Calculated properties

* zinc-blende GeSi in F-43m, Na on Ge's site: r2SCAN distance from the Na atom to its nearest neighbour, Si (charge 0) 2.80 Å, displacement of the Na atom from the lattice site (charge 0) 1.08 Å